Al₃GaSc₂N₆ (space group P3m1), neutral vacant Sc site (Va_Sc) (site 1 of 2), 48-atom supercell | r2SCAN+D3(BJ)-ATM (remark: doubtful: the moment doesn't fit the electron count, so bands are partly filled on this k-mesh) | total spin magnetic moment of the cell: 2.267 μ_B | max. atomic spin moment ms: 0.274 μ_B
GaIr₂ (space group P2/m), neutral vacant Ir site (Va_Ir) (next to 2 Ga and 10 Ir), gallium-rich, 24 atoms/cell | r2SCAN+SOC (remark: doubtful: it includes the strain energy of another functional's geometry) | defect formation enthalpy ΔHf: 1.25 eV
RhHfAs (space group Pnma), neutral B interstitial (Bᵢ), 24-atom supercell | mBEEF | DOS within ~0.4 eV of EF: 0.352 states/eV per atom
Ga4As3Bi (space group C2), S substituting for As (site 1 of 2), 1 in 18 | HSE (remark: doubtful) | substitution energy: 0.52 eV